formula; space group; case; method; remark; result
ZrBr2; P63/mmc, no. 194; -; r2SCAN; -; bulk modulus 24 GPa
Al7ZnIr8; Pm-3m, no. 221; -; r2SCAN; -; magnetic moment 0.00 μB per atom
AlTi3V2N3; P4/mmm; -; r2SCAN; -; "density 5.11 g/cm³; energy above competing phases 42 meV/atom; cohesive energy 5.95 eV/atom; states at Fermi level 0.48 per eV per atom"
V3W6Mo2; C2/m; (51-2) surface; r2SCAN; -; surface energy 3.59 J/m²
TaCu3Se4; P-43m, no. 215; -; B3LYP; -; static dielectric constant 5.8
Rb2Cu3Se3; Cmcm; (132) surface; r2SCAN+rVV10; -; work function 3.60 eV
Cu3GeTa3O11; R-3c, no. 167; -; r2SCAN+U; -; formation energy -2.31 eV per atom
V2Nb4B6C3; C2/m, no. 12; -; r2SCAN; -; volume 9.6 Å³ per atom
(0001) InRe3Y2 surface; R-3m, no. 166; -; r2SCAN; -; surface energy 1.35 J/m²
Ni2CoSi6; Immm, no. 71; pair: Co Ni; PET-OMATPES, in a cluster expansion on structures that the potential relaxed and DFT didn't; not scaled to DFT; "share of antisites at 1000 K by a learned potential's cluster expansion, scaled to DFT 66.7 %; ordering energy by a learned potential's cluster expansion, scaled to DFT 4 meV per atom"
Sn2Ba3S3; I4/mmm, no. 139; -; r2SCAN+rVV10; -; "density 4.86 g/cm³; cohesive energy 4.49 eV/atom; states at Fermi level 0.236 per eV per atom"
kotulskite (PdTe); P63/mmc, no. 194; -; Ziman's formula (on r2SCAN's electron-phonon coupling, with PBEsol's spin-orbit correction); -; rise of the phonon-limited resistivity with temperature at 300 K in r2SCAN, with any correction for spin-orbit coupling 0.343 % per K
Hf6O; P-31c, no. 163; -; r2SCAN; -; volume 19.4 Å³ per atom
CaV2O4; P2/c; -; r2SCAN+U; -; "density 4.08 g/cm³; energy above competing phases 23 meV/atom"
BeZn3Ge2AsP3Se2; Pmm2; temperature: 300; Boltzmann equation in PET-MAD, on a structure that the potential relaxed and DFT didn't; -; "share of the lattice thermal conductivity that is tunnelling between modes at 300 K by the Boltzmann equation in a learned potential 0.44 %; share of the heat-carrying phonons' scattering that is by four-phonon collisions at 300 K by the Boltzmann equation in a learned potential 7.7 %; free path beyond which half of the heat is carried at 300 K by the Boltzmann equation in a learned potential 193.0 nm; lattice thermal conductivity along a at 300 K by the Boltzmann equation in a learned potential 26.15 W/(m K); lattice thermal conductivity along b at 300 K by the Boltzmann equation in a learned potential 26.39 W/(m K); lattice thermal conductivity along c at 300 K by the Boltzmann equation in a learned potential 14.92 W/(m K)"
CaSc4B4ON2; P3m1; -; r2SCAN; -; volume 11.1 Å³ per atom
TiSc2N3; P-3m1, no. 164; -; r2SCAN; -; "density 4.68 g/cm³; energy above competing phases 1 meV/atom; cohesive energy 6.62 eV/atom; states at Fermi level 0.22 per eV per atom"
MnP-type PdSi; Pnma, no. 62; spin-orbit: if heavy; anisotropic Eliashberg theory in r2SCAN; -; superconducting temperature by anisotropic Eliashberg theory in r2SCAN, with any correction for spin-orbit coupling 0.2 K
VO2; P21/c, no. 14; -; r2SCAN; -; "shear modulus 95 GPa; Young's modulus 250 GPa"
CrSiS3; C2/m, no. 12; -; HSE06; -; calculated least direct gap 2.43 eV
Ta2TeO8; P21/c, no. 14; -; HSE06; -; calculated band gap 3.32 eV
(311) Re2TaTi surface; Fm-3m, no. 225; -; r2SCAN; -; work function 3.96 eV
CrGa5Mn4Li5Te15; Cm, no. 8; -; r2SCAN; -; "density 4.67 g/cm³; energy above competing phases 47 meV/atom; cohesive energy 3.06 eV/atom"
ThC2N4; Fddd, no. 70; -; r2SCAN+rVV10; -; "density 5.69 g/cm³; energy above competing phases -108 meV/atom; cohesive energy 6.72 eV/atom"
Ag3Rb11O5; R3m, no. 160; -; r2SCAN+rVV10; -; "least plasma energy over polarisations 0.00 eV; ratio of the second-greatest to the greatest of the three principal plasma energies 1; share of sunlight that a flat surface absorbs 66 %; transmittance of daylight through a film 10 nm thick 87 %; plasmonic quality −ε1/ε2 at 633 nm 0.00; reflectance at 633 nm 8 %"
Mg3GeN; Pm-3m, no. 221; -; r2SCAN, from the optical spectrum; -; plasma energy of the free electrons 4.20 eV
GaCo4Fe3; R-3m, no. 166; -; r2SCAN; -; volume 11.4 Å³ per atom
Bi4Cu3ThLaBa; Cc, no. 9; temperature: 300, bands: hse06, carriers: holes, doping: 19; AMSET without the carriers' screening of phonons (r2SCAN's bands fitted to HSE06's, with spin-orbit coupling); -; "mobility of holes at 300 K by AMSET 176 cm²/(V s); mobility of holes at 300 K by AMSET along the second-best axis 165 cm²/(V s); share of polar phonons in the pure crystal's scattering of holes at 300 K 97 %; rate at which polar phonons scatter holes in the pure crystal at 300 K 15.3 per ps; mobility with 10¹⁹ holes per cm³ at 300 K by AMSET 127 cm²/(V s); conductivity with 10¹⁹ holes per cm³ at 300 K by AMSET 203 S/cm"
LiGa6Si; R-3m; (11-20) surface; r2SCAN+rVV10; -; work function 4.39 eV
WO3; P63, no. 173; -; r2SCAN+U; -; magnetic moment 0.00 μB per atom
Ta2Sc2Sr3BaO12; Pn-3, no. 201; -; r2SCAN; -; formation energy -3.50 eV per atom
HfNbB4; P6/mmm; -; r2SCAN; -; volume 9.6 Å³ per atom